Simulation summary

We ran rev-vdW-DF2 on the band of the twist of CH2 bonded to two C (mixed with the rock of CH3 bonded to C; one mode per cell) at the reacting site after the step O-H* + Ru(EtCp)2 → O-Ru(EtCp)* + EtCpH on OH-terminated α-Al2O3(0001) with 15.3 bridging OH nm⁻² (simulation cell of 1.4 nm²) (remark: not checked against measurements; the product may have lower forms) and found that its out-of-plane IR intensity per cell is 0.3 km/mol.
When a C atom (bonded to 3 H and Si; one of 3 alike) of gaseous chlorotrimethylsilane (SiMe3Cl) (isolated gas-phase molecule) is calculated with all-electron r2SCAN ΔSCF on r2SCAN+rVV10 geometries, the C 1s XPS peak shift in binding energy, referenced to C with 4 bonded H neighbours in CH4 vapour is -0.70 eV.
When COOH adsorbed on Ru(10-15) precovered with 0.6 cymene per nm² (1.69 nm² cell, cymene: p-cymene) is calculated with RPBE//rev-vdW-DF2 (remark: the same calculation in rev-vdW-DF2 missed its lab check on clean surfaces; the search may have missed a lower arrangement of the layer), the formation energy relative to H2O(g), CH4(g) and H2(g) is 1.64 eV.
When Ti at the Zn position (TiZn) in ZnTe (lowest-energy configuration for each charge state) is calculated with r²SCAN (remark: not checked against measurements), the transition level ε(0/1+) measured from the VBM is 0.53 eV, the pressure coefficient of the (+1/0) transition level relative to the valence band maximum is -14 meV/GPa and the shift per unit pressure of the (+1/0) trap depth measured from the conduction band edge, E_C − E_T is 115 meV/GPa.